DFT results

Task: estimate the DFT-r2SCAN result for Mn solute at the Σ19 (116)/[1$\bar{1}$0] symmetrical tilt grain boundary of bcc Mo (interstitial site of lowest energy, 1 impurity atom per 0.61 nm²) (remark: this method missed its lab check).
Answer: segregation energy relative to a substitutional site in bulk Mo (negative = favorable segregation) 0.04 eV